HSE06 on r2SCAN+rVV10 geometries run on F-substituted 2H-MoSe2 (P63/mmc, 6.25% of the Se sublattice, 2.0×10²¹ dopants/cm³), bulk layered, fixed cell of the undoped crystal (r2SCAN+rVV10), periodic neutral dopants, mirror-only m site, SOC excluded (remark: not checked against measurements; another form is close in energy, and other methods may prefer it; the conduction band edge is ill-defined) finished: shift on doping of the fourth-lowest level into which the conduction band edge splits (majority spin) = 0.226 eV, spectral weight of the fourth-lowest level into which the conduction band edge splits (majority spin) = 22 %
r2SCAN on r2SCAN+rVV10 geometries run on 2H-WSe2 (P63/mmc) substitutionally doped with technetium to 6.7×10²⁰ cm⁻³ (4.17% of the tungsten sites), 3D bulk layered phase, charge-neutral ordered dopants, undoped r2SCAN+rVV10 cell, mm2 dopant site, no spin-orbit (remark: not checked against measurements; another form is close in energy, and other methods may prefer it) finished: shift on doping of the fourth-lowest level into which the conduction band edge splits (majority spin) = 0.039 eV, spectral weight of the fourth-lowest level into which the conduction band edge splits (majority spin) = 18 %, shift on doping of the fifth-lowest level into which the conduction band edge splits (majority spin) = 0.132 eV, spectral weight of the fifth-lowest level into which the conduction band edge splits (majority spin) = 13 %